Computed values

short-circuited TiN(111)/Hf$_{0.5}$Zr$_{0.5}$O$_2$(001)/TiN(111) capacitor with a polar Pca2_1 film and Ti-terminated electrodes, 8 cation planes thick, ordered alloy, rock-salt TiN strained to fit the film, single domain, polarization counted from cubic fluorite, with Sn in place of all the outermost cations at its top interface, polarized away from the top interface, at the interface that the polarization points away from / r2SCAN+rVV10 (remark: not checked against measurements; an interface reacted; the film became distorted at an interface; the film reconstructed here) / area-normalised count of contacts from film oxygen to electrode titanium: 22.7 per nm² / shortest distance from a film oxygen atom to an electrode titanium atom: 1.93 Å / mean separation of film O and electrode Ti atoms in contact across the interface: 2.03 Å / area-normalised count of contacts from film tin to electrode titanium: 18.9 per nm² / shortest distance from a film tin atom to an electrode titanium atom: 2.96 Å / mean separation of film Sn and electrode Ti atoms in contact across the interface: 3.20 Å